[rev-vdW-DF2] GePbO2 (space group P4mm, no. 99): CBM effective mass = 0.29 m₀
[PW91] CaCN2 (space group R-3m, no. 166): CBM effective mass = 0.62 m₀